| Formula | Space group | System | Functional | E_f [eV] |
|---|---|---|---|---|
| LaBiOS2 | R-3m | neutral S vacancy, S-rich | r2SCAN+rVV10 | 1.98 |
| Ir4KO24Sr7Ta4 | P1, No. 1 | neutral oxygen vacancy, O-rich | r²SCAN | 4.29 |
| cadmium aluminum tin arsenide CdAl2SnAs4 | I-4, No. 82 | neutral cadmium vacancy, Cd-rich | r²SCAN | 2.92 |
| Li18CaMg2Hf6Zr6N24 | C2/m | neutral N vacancy, N-rich | r²SCAN | 4.28 |